Calculated properties

r2SCAN+rVV10 gives K₂Zr₃Cl₉ (C2/m) a net magnetic moment μ of 0.1 μ_B/atom.
DFT (r2SCAN) gives HfZrAu4 (P4/mmm) a net magnetic moment μ of 0.0 μ_B/atom.
DFT (r2SCAN) predicts that Ti₄Cr₂Ga₃C₃ (C2/c) has a net magnetic moment μ of 0.0 μ_B/atom.
DFT (r2SCAN) gives HfMnRh₆ (P4/mmm) a net magnetic moment μ of 0.0 μ_B/atom.
DFT (r2SCAN) gives NbCoNiAl (F-43m) a net magnetic moment μ of 0.0 μ_B/atom.
r2SCAN+U+rVV10 gives MnBr₄ (P2/c) a net magnetic moment μ of 0.6 μ_B/atom.
DFT (r2SCAN) predicts that SrY₃(BO₃)₄ (R32) has a net magnetic moment μ of 0.1 μ_B/atom.
DFT (r2SCAN) gives Y₂HfFe₉ (R3̄m) a net magnetic moment μ of 1.6 μ_B/atom.
r2SCAN+U gives CrAsO₄ (chromium(III) arsenate) (I4₁md) a net magnetic moment μ of 0.0 μ_B/atom.
DFT (r2SCAN) gives Fe3GeN (Cmcm) a net magnetic moment μ of 0.0 μ_B/atom.
DFT (r2SCAN) gives VPt₈Zn₂ (C2/m) a net magnetic moment μ of 0.0 μ_B/atom.
DFT (r2SCAN) predicts that TiFeNiZn (F4̄3m) has a net magnetic moment μ of 0.0 μ_B/atom.
DFT (r2SCAN) gives V₂Fe (I4/mmm) a net magnetic moment μ of 0.0 μ_B/atom.
r2SCAN+rVV10 predicts that Rb₂Ce₃S₆ (C2/m) has a net magnetic moment μ of 0.2 μ_B/atom.
DFT (r2SCAN) gives MnPd₆Cu₂ (C2/m) a net magnetic moment μ of 0.0 μ_B/atom.
DFT (r2SCAN) predicts that Ti₂AgAu (P4mm) has a net magnetic moment μ of 0.0 μ_B/atom.
DFT (r2SCAN) predicts that MoCr2PtN (P4/mmm) has a net magnetic moment μ of 0.0 μ_B/atom.
r2SCAN+U+rVV10 predicts that CuPdCl₆ (C2/m) has a net magnetic moment μ of 0.0 μ_B/atom.
DFT (r2SCAN) predicts that Y₂Fe₁₇N₃ (P6₃/mmc) has a net magnetic moment μ of 2.0 μ_B/atom.
DFT (r2SCAN) gives UPtIn (P6̄2m) a net magnetic moment μ of 0.0 μ_B/atom. When it is measured, the saturation moment per atom is 0.0833 μB (Fe2P type, polycrystal, 4.2 K, spontaneous moment).
r2SCAN+rVV10 predicts that La₂Sc₂BiSb (I4mm) has a net magnetic moment μ of 0.6 μ_B/atom.
r2SCAN+U predicts that CaMg₄V₃O₁₂ (Cc) has a net magnetic moment μ of 0.1 μ_B/atom.
DFT (r2SCAN) gives Sr₅Ga₃ (I4/mcm) a net magnetic moment μ of 0.1 μ_B/atom.
DFT (r2SCAN) predicts that TaCoRuGa (F4̄3m) has a net magnetic moment μ of 0.0 μ_B/atom.